Calculated properties

monoclinic RbNa(NO$_{3}$)$_{2}$ in Pc, start: r²SCAN
functional: derived from DFT (r²SCAN)
band gap of the r2SCAN starting point for G0W0: 3.70 eV

chalcopyrite BeSnP$_{2}$
functional: r²SCAN
compression modulus: 79 GPa

Ba2ReO3N in Immm
functional: r²SCAN
mass per unit volume: 8.10 g cm⁻³
E$_{hull}$ (compound itself excluded from the hull): 66 meV atom⁻¹
atomization energy per atom: 5.66 eV/atom
D(E$_{F}$): 0.14 per eV per atom

tetragonal LiAlGeSe$_{4}$ in I$\bar{4}$
functional: DD-r²SCANH with spin-orbit coupling
theoretical band gap: 3.26 eV